First-principles data

Calculations on Ag3Pd4(017) in Immm, orthorhombic with r²SCAN yield a workfunction of 4.91 eV.